First-principles data

Q: What does BEEF-vdW on rescaled rev-vdW-DF2 geometries give for substitutional Ga at a site 2.2 Å below the Ti(0001) surface (remark: the same calculation in rev-vdW-DF2 missed its lab check on pure metals; magnetic, but relaxed without spin)?
A: The formation energy of substitutional Ga at the Ti site relative to GaH3(g) − 3/2 H2(g) and Ti(s) is -2.25 eV and the energy of segregation from the corresponding site 4.5 Å deep to this site (negative if favorable) is 0.21 eV.

Q: What does BEEF-vdW on rescaled rev-vdW-DF2 geometries give for substitutional Ag at a site 0.7 Å below the Mo(111) surface (remark: the same calculation in rev-vdW-DF2 missed its lab check on pure metals)?
A: The substitution energy of Ag for Mo relative to bulk Ag and bulk Mo is 1.02 eV and the energy of segregation from the corresponding site 5.2 Å deep to this site (negative if favorable) is -1.30 eV.

Q: What does RPBE on rescaled rev-vdW-DF2 geometries give for Ta in place of one Si atom 2.3 Å below the Mo/Si-terminated tetragonal MoSi2(110) surface (remark: the same calculation in rev-vdW-DF2 missed its lab check on pure metals)?
A: The substitution energy of Ta for Si relative to bulk Ta and bulk Si is 1.70 eV and the energy of segregation from the corresponding site 4.5 Å deep to this site (negative if favorable) is -0.44 eV.

Task: estimate the rev-vdW-DF2 result for substitutional Zr replacing one N atom at a depth of 4.3 Å beneath the TiN(100) surface (structural relaxation displaces zirconium from the site) (remark: this method missed its lab check on pure metals).
Answer: substitutional formation energy of Zr on the N site relative to bulk Zr and NH3(g) − 3/2 H2 11.10 eV

Q: What does rev-vdW-DF2 give for Al/Ru-terminated RuAl(110) with one Ru atom in the outermost plane replaced by Sc (remark: this method missed its lab check on pure metals)?
A: The substitution energy of Sc for Ru relative to bulk Sc and bulk Ru is -1.17 eV and the energy of segregation from the corresponding site 4.2 Å deep to this site (negative if favorable) is -1.44 eV.

Q: What does r²SCAN+rVV10 on rescaled rev-vdW-DF2 geometries give for Br in place of one Ni atom 3.4 Å below the ferromagnetic Ni(100) surface (remark: the same calculation in rev-vdW-DF2 missed its lab check on pure metals)?
A: The substitution energy with Br referenced to HBr(g) − ½ H2(g) and Ni to ferromagnetic bulk Ni is 3.05 eV and the energy of segregation from the corresponding site 5.2 Å deep to this site (negative if favorable) is -0.06 eV.

Q: What does rev-vdW-DF2 give for one magnesium atom incorporated on the silicon sublattice of NiSi at 3.3 Å below the Ni/Si-terminated (010) face (indices refer to a cell with b < a < c) (remark: this method missed its lab check on pure metals)?
A: The substitution energy of Mg for Si relative to bulk Mg and bulk Si is 0.58 eV and the energy of segregation from the corresponding site 5.0 Å deep to this site (negative if favorable) is -0.17 eV.

Task: estimate the BEEF-vdW on rescaled rev-vdW-DF2 geometries result for one Ir solute atom at a substitutional site 4.0 Å under the FM Co(0001) surface (remark: the same calculation in rev-vdW-DF2 missed its lab check on pure metals).
Answer: energy to replace one cobalt atom with iridium, using solid iridium and ferromagnetic solid cobalt as reservoirs 0.13 eV

Task: estimate the rev-vdW-DF2 result for Ti in place of one Si atom 0.4 Å below the Si-terminated ZrSi2(021) surface (axes c < a < b, Ti relaxes off the site) (remark: this method missed its lab check on pure metals).
Answer: substitution energy of Ti for Si relative to bulk Ti and bulk Si 1.49 eV and energy of segregation from the corresponding site 5.3 Å deep to this site (negative if favorable) -0.39 eV

Task: estimate the r²SCAN+rVV10 on rescaled rev-vdW-DF2 geometries result for the Si/Ti-terminated (131) surface of C54-type TiSi2 containing one Sb-on-Ti point defect 0.6 Å deep (shortest axis a, longest axis c, antimony relaxes out of the lattice site) (remark: the same calculation in rev-vdW-DF2 missed its lab check on pure metals).
Answer: formation energy of substitutional Sb at the Ti site relative to SbH3(g) − 3/2 H2(g) and Ti(s) 0.91 eV and energy of segregation from the corresponding site 4.6 Å deep to this site (negative if favorable) -2.66 eV

Q: What does r²SCAN+rVV10 on rescaled rev-vdW-DF2 geometries give for substitutional Sb at a top-layer Si site of the Si/Ti-terminated Ti5Si3(0001) surface (remark: the same calculation in rev-vdW-DF2 missed its lab check on pure metals; the slab may have a lower magnetic state)?
A: The formation energy of substitutional Sb at the Si site relative to SbH3(g) − 3/2 H2(g) and Si(s) is -2.05 eV and the energy of segregation from the corresponding site 5.1 Å deep to this site (negative if favorable) is -1.65 eV.

Q: What does r2SCAN meta-GGA give for Nb on Ta's site in amorphous Ni50Ta50 (mean over sites) (remark: not checked against measurements; a learned potential made the glass; only 2 sites gave a value)?
A: The substitution energy with bulk Nb and bulk Ta as reference states is 0.03 eV.

Q: What does RPBE on r²SCAN geometries give for Ag on Ir's site in amorphous Ir45Ta55 (mean over sites) (remark: not checked against measurements; a learned potential made the glass; only 2 sites gave a value)?
A: The substitution energy with bulk Ag and bulk Ir as reference states is 1.91 eV.

Task: estimate the r²SCAN+rVV10 on rescaled rev-vdW-DF2 geometries result for Sn substituting for one Al atom at a depth of 2.9 Å in Al-terminated NiAl(100) (remark: the same calculation in rev-vdW-DF2 missed its lab check on pure metals; the clean slab may be magnetic).
Answer: substitutional defect formation energy with chemical potentials from solid α-Sn and solid Al 1.71 eV

Task: estimate the RPBE on r²SCAN geometries result for Zr on W's site in amorphous W2C (mean over sites) (remark: not checked against measurements; a learned potential made the glass).
Answer: substitution energy with bulk Zr and bulk W as reference states -1.09 eV

Q: What does r²SCAN+rVV10 on rescaled rev-vdW-DF2 geometries give for a substitutional hydrogen impurity on a host site 2.2 Å below the stepped (211) face of iridium (H displaced to one side of the vacant site, energy includes forming the vacancy) (remark: the same calculation in rev-vdW-DF2 missed its lab check on pure metals; metastable, as the impurity lies lower away from the site)?
A: The replacement energy of Ir by H, with ½ H2(g) as the H source and solid Ir as the Ir reservoir is 1.10 eV and the energy of segregation from the corresponding site 4.6 Å deep to this site (negative if favorable) is -0.84 eV.